First-principles data

We ran r2SCAN on CdP₄ [P2₁/c, #14] and found that its wavenumber of the most intense infrared band is 135 cm⁻¹, its intensity of the strongest IR band is 138 km/mol, its total infrared intensity is 650 km/mol and its highest polar LO phonon frequency is 462 cm⁻¹.

When CrP₂O₇ [P2₁, #4] is calculated with r2SCAN+U and HSE06, the wavenumber of the most intense infrared band is 980 cm⁻¹, the intensity of the strongest IR band is 3272 km/mol, the total infrared intensity is 15135 km/mol and the highest polar LO phonon frequency is 1267 cm⁻¹.

We ran r2SCAN+rVV10 and r2SCAN on ZnWO4 [C2/c] and found that its wavenumber of the most intense infrared band is 603 cm⁻¹, its intensity of the strongest IR band is 1494 km/mol, its total infrared intensity is 4825 km/mol and its highest polar LO phonon frequency is 933 cm⁻¹.

When cryolite-type Na₃ScCl₆ is calculated with r2SCAN, the wavenumber of the most intense infrared band is 285 cm⁻¹, the intensity of the strongest IR band is 413 km/mol, the total infrared intensity is 2112 km/mol and the highest polar LO phonon frequency is 360 cm⁻¹.